DFT results

Co$_4$Si$_3$ (Cmcm, orthorhombic) | DFT (r2SCAN) | mean atomic volume 11.8 Å3/atom
Mn$_3$CuPo$_4$ (I$\bar{4}$2m, tetragonal) | DFT (r2SCAN) | D$_{calc}$ 6.74 g/cm3 | decomposition energy (negative if stable) 130 meV/atom | cohesive energy per atom 2.94 eV atom⁻¹ | N(E$_F$) 0.31 per eV per atom
Hf$_2$Si (I4/mcm, tetragonal) | a learned potential, at 300 K with vibrations, on a structure that the potential relaxed and DFT didn't | mean atomic volume at T = 300 K from a machine-learned force field with lattice vibrations 18.70 Å3/atom
Fr2RbSb (F-43m) | r2SCAN+rVV10 | net magnetization 0.00 μ_B/atom